Calculated properties

r2SCAN+rVV10 predicts that a substrate-free HfO2 film 6 cation layers thick, cut parallel to the (110) plane of the tetragonal P42/nmc crystal (indexing cell 3.6 Å × 3.6 Å × 5.2 Å, O-to-NH substitution density of 1 per 26 Å² per side) (remark: not checked against measurements; the film left that phase as it relaxed, and what it became depends on the search) has a mean bond distance from surface O to its 4 nearest-neighbor cations of 2.22 Å and a ⟨q_Bader⟩ of surface O_4c of -1.35 e.
r2SCAN+rVV10 gives an unsupported 6-cation-layer (001) slab cleaved from ferroelectric o-Hf0.5Zr0.5O2 (Pca21) (each surface takes up 2 NH3 per 26 Å² cell, polar direction c, Hf and Zr ordered in alternate layers, face polarities refer to the film as cut) (remark: not checked against measurements; the film left that phase as it relaxed, and what it became depends on the search) a mean cation–O bond length for 4-coordinate O on the negatively polarized surface of 2.18 Å, a mean atoms-in-molecules (AIM) charge per O atom bonded to 4 cations at the negative (P−) polar face of -1.36 e, an average length of the bond from OH to its 1 coordinating metal ion at the negative polar termination of 2.09 Å and an average Bader charge qB of OH attached to 1 cation on the negatively polarised face of -0.70 e.
r2SCAN+rVV10 predicts that an unsupported 5-cation-layer (111) slab cleaved from ferroelectric o-ZrO2 (Pca21) (c as the polar axis, 2 surface oxygen exchanged one-for-one for NH on each side per 46 Å² cell) (remark: not checked against measurements) has a mean cation–O bond length for 4-coordinate O on the negatively polarized surface of 2.18 Å and a mean atoms-in-molecules (AIM) charge per O atom bonded to 4 cations at the negative (P−) polar face of -1.34 e.